Crystal, Symmetry, Case, Functional, Remark, Result
"bare TiN(100) versus methylated amorphous SiO2 (a model of SiOCH), with 2.8 Si-CH3 and 1.4 OH per nm²", -, "initial uptake of bis(ethylcyclopentadienyl)ruthenium after the inhibitor trimethoxy(phenyl)silane (100 Pa; a full layer wherever it stays), precursor gas at 10 Pa", transition-state theory on r²SCAN+rVV10 (no better than guessing on published processes), "this method missed its lab check on sticking probabilities; first steps on ideal surfaces, not a film's selectivity; one patch of a glass that a learned potential made; the limits are for a further step that takes 1 s or no time; the slab may have a lower form; this approach missed its lab check on selectivity; uptake on SiOCH may be too high; uptake on TiN(100) may be too low", lower limit of log10 of the uptake rate on TiN(100) over that on SiOCH at 350 °C 8.9; upper bound on log10(r_TiN(100)/r_SiOCH) at 350 °C 12.5
bcc tantalum, -, "interstitial oxygen (O_{i}) diffusion, path: the lowest for long-range travel", RPBE, -, migration energy 0.90 eV
YCu2Sn2, P4/nmm, r2SCAN structure, LAK, -, Fermi velocity averaged over the Fermi surface 7.63 ×10⁵ m/s
ruthenium, "P63/mmc, No. 194", substitutional As on the Ru site at the maximum of the generalized stacking fault energy (GSFE) curve for 1/3[1-100] slip on the (0001) plane, r2SCAN, not checked against measurements; the reference site may not be converged, "ΔE_seg (site adjacent to the fault plane, nearest position, negative = segregation favored) -0.719 eV; Δγ per 1% of sites (dilute random solution estimate) -30.2 mJ/m²"
CH2C(C)O adsorbed on Mo(110), -, -, rev-vdW-DF2, this method missed its lab check, "formation energy E_f with respect to gaseous CH4, H2O and H2 2.11 eV"
glassy In2O3, -, "O atom (neighbours In at 2.08 Å (which has 5 O), In at 2.09 Å (6 O), In at 2.21 Å (5 O); 3.61 Å from the defect) at an O vacancy (charge 0; the missing O was bonded to 3 In; nearest metals In at 1.9 Å, In at 2.4 Å, In at 3.1 Å, In at 3.7 Å and In at 3.8 Å), spectral broadening 1 eV, measured ZnO peak used as the energy calibration standard", r²SCAN with half a core hole, not checked against measurements; a learned potential made the glass; the structure isn't a minimum in HSE06; it may ionize in a larger cell; includes a lasting rearrangement of the glass, "cross section at the 1st of 3 maxima in the O K-edge NEXAFS spectrum 1.21 Mb; cross section at the 2nd of 3 maxima in the O K-edge NEXAFS 0.78 Mb; O K-edge XAS peak height (absolute cross section, 3rd of 3 peaks) 0.78 Mb"
copper, "Fm-3m, No. 225", "interstitial N paired with Cl substituting for Cu, supercell: 108 sites, separation: 3.25 Å, shared host neighbors: none, Cu neighbors of N: 6", r2SCAN, not checked against measurements, pair binding energy (positive when binding is favorable) 0.331 eV
MgO, Fm-3m, "vacancy of Mg, in its lowest form at each charge", r2SCAN, not checked against measurements, "elastic dipole P at charge -2, Fermi level at the valence band maximum, with P_ij = P δ_ij (positive for expansion of the host) 4.4 eV"
amorphous In-Ga mixed oxide with a molar In-to-Ga ratio of 3:1, -, "O atom (bonded to 2 In and 1 Ga; to 3 In and 1 Ga without the defect; 3.85 Å from the defect) at interstitial H (charge +1; as a hydroxyl; nearest metals In at 2.5 Å, In at 2.7 Å, In at 2.7 Å, In at 2.9 Å and In at 3.0 Å)", HSE06 on r²SCAN geometries, such values missed their lab check; a learned potential made the glass; includes a lasting rearrangement of the glass, C_Q(¹⁷O) 5.56 MHz
graphite (0001) substrate, -, "one impact of a neutral 48 eV Ar atom, incident along the normal, aimed at a point 0.1 Å from the highest C atom, on a line that passes 0.10 Å from C at the top and 1.36 Å from C at the top, slab at 0 K", r²SCAN molecular dynamics, "not checked against measurements; the whole top sheet rose, which only so small a cell allows; one trajectory, not a mean", "N_broken (slab bonds, final) 0.00"
an isolated pair of neutral Ca and Kr atoms, -, "lowest electronic state found, relative to the separate atoms", scalar-relativistic r²SCAN, not checked against measurements, interaction energy at a separation of 1.2 Å 67.77 eV; interaction energy at a separation of 1.3 Å 48.48 eV; interaction energy at a separation of 1.4 Å 34.55 eV; interaction energy at a separation of 1.5 Å 24.74 eV; interaction energy at a separation of 1.6 Å 17.73 eV; interaction energy at a separation of 1.8 Å 9.031 eV
free-OH-terminated a-SiO2 with 5.5 HF/nm² adsorbed (rearranged structure), -, "reaction HF(g) → HF(surface, split or whole), lateral cell area of 1.45 nm²", HSE06//r²SCAN+rVV10, "not checked against measurements; a rebuilt layer, which a real surface needn't reach; its edge-sharing tetrahedra may be unusually reactive; one patch of a glass that a learned potential made", mean energy of reaction for building up this coverage from zero -1.10 eV; interval-averaged reaction energy (coverage from 4.1/nm² to the current coverage) -0.55 eV
wurtzite GaN with B on 16.7% of the cation sites, -, "stress-free, one quasi-random Ga40B8N48 cell, uniform polarization reversal through the layered hexagonal structure", HSE06 on r²SCAN+rVV10 geometries, -, theoretical energy band gap (at the transition state) 2.85 eV
"Al(111) surface, no adsorbates or surface termination groups", -, "reaction MoF6 → MoF5* + F* (dissociative adsorption), 1.10 nm² slab cell", rev-vdW-DF2//r²SCAN+rVV10, not checked against measurements, "adsorption energy before reaction (negative if bound) -2.96 eV; reaction energy from separated reactants to product -2.74 eV; reaction energy ΔE, separated reactants → product, at the most favorable site found -3.65 eV"
bare monoclinic ZrO2(-111), -, "Cl atom (in Cl3Hf; bonded to Hf, and to Zr of the surface; Cl-Hf 2.49 Å, Cl-surface Zr 2.81 Å) of the adsorbed product of the step HfCl4 → HfCl3* + Cl*, coverage 0.75 per nm²", PBEsol ΔSCF on r²SCAN+rVV10 geometries, not checked against measurements; the product may have lower forms, Cl 2p3/2 core-level shift (CLS) from the line of Cl bound to Hf in gas-phase HfCl4 -1.92 eV
"vacancy-compensated Ca-doped Pca2₁ ZrO2, Ca on 3.12% of cation sites and vacancies on 1.56% of O sites", -, "biaxially strained (0%) (001) film, one Zr31CaO63 special quasi-random supercell, monodomain state, direction 1 the long axis and direction 3 the polar axis, with P measured from fluorite", PBEsol, not checked against measurements, stiffness tensor element c11 351 GPa; stiffness tensor element c22 362 GPa; stiffness tensor element c33 359 GPa; stiffness tensor element c23 124 GPa; stiffness tensor element c13 113 GPa; stiffness tensor element c12 143 GPa
iridium, "Fm-3m, No. 225", fully relaxed (111)[1-10] shear deformation, r2SCAN, not checked against measurements; in r2SCAN an instability sets in before the peak, engineering shear strain at peak shear stress 14 %
aqueous Si–H oxidation of SiH2F-H with HO2⁻ as the oxidizing agent, -, "3 additional explicit water molecules, 1 M etchant, stepwise oxidation", ωB97M-V/C-PCM//B3LYP-D4, "this method missed its lab check; the change with temperature is unreliable; probably too high, as this functional overestimates saddles with a long O-O bond", "log₁₀(k_TST/s⁻¹) per bond (80 °C, [etchant] = 1 M) 1.5"
monoclinic HfO2, P21/c, "C on O's site next to C on O's site, charge -2, at a 4-fold site of O and a 3-fold site of O, C1 symmetry, local vibrational mode: the 2nd highest of 2", r2SCAN, "its lab check passed, but had no case like this; may lie within the host's longitudinal optical band", ω_harm 833 cm-1
Ta(NH3)I4 adsorbed on the nitrogen-terminated (10-11) face of epsilon-phase TaN, -, -, rev-vdW-DF2, "some starts fell apart, so it may be short-lived", "d(Ta_ads–N_surf), shortest 2.02 Å; minimum Ta(ads)-Ta(surf) bond distance 3.05 Å; d(I_ads–Ta_surf), shortest 2.82 Å; longest tantalum-iodine bond length in the adsorbate 3.09 Å; intra-adsorbate Ta–N bond length 2.33 Å; intra-adsorbate N–H bond length 1.03 Å"
"vacancy-compensated Sm-doped Pca2₁ Hf0.5Zr0.5O2, Sm on 12.5% of cation sites and vacancies on 3.12% of O sites", -, "mechanically free, single Hf14Zr14Sm4O62 SQS, monodomain, long axis as 1, polarization as 3, sign of P taken from the fluorite reference", r²SCAN+rVV10, not checked against measurements; the polar phase is strongly distorted, piezoelectric strain coefficient d31 0.8 pm/V; piezoelectric strain coefficient d32 -1.6 pm/V; piezoelectric strain coefficient d15 3.9 pm/V; piezoelectric strain coefficient d24 11.7 pm/V
bare (1-102) surface of α-Al2O3, -, "etch step HF(g) → F (on 1 Al) + H (on 1 O) (HF splitting its H-F bond, starting over Al and O), periodic slab with a lateral area of 1.22 nm²", HSE06-D3(BJ)//r²SCAN+rVV10, -, "theoretical HOMO–LUMO gap of the thin slab before the step, including surface states 5.74 eV; HOMO level of the slab before the etch step (E_vac = 0) -7.38 eV; position of the slab's lowest empty level prior to reaction, with the vacuum level set to zero -1.64 eV; theoretical band gap of the thin slab with adsorbed products, including surface states 5.71 eV"
the gas-phase reaction Ni(MeCp)(allyl) → Ni(allyl) + MeCp, -, -, a collision-limit estimate on ωB97M(2)//PBE0-D3(BJ), not checked against measurements; far from the other functionals, common logarithm of an upper bound on the high-pressure-limit rate constant in s⁻¹ at 200 °C -32.5; common logarithm of an upper bound on the high-pressure-limit rate constant in s⁻¹ at 300 °C -23.3; common logarithm of an upper bound on the high-pressure-limit rate constant in s⁻¹ at 400 °C -16.8
electron-induced heterolytic cleavage CHCl2I → CHClI⁺ + Cl⁻ in the gas phase, -, -, B2GP-PLYP-D3(BJ)//ωB97X-D3(BJ), not checked against measurements, minimum energy thermochemically required for the reaction at 0 K 7.49 eV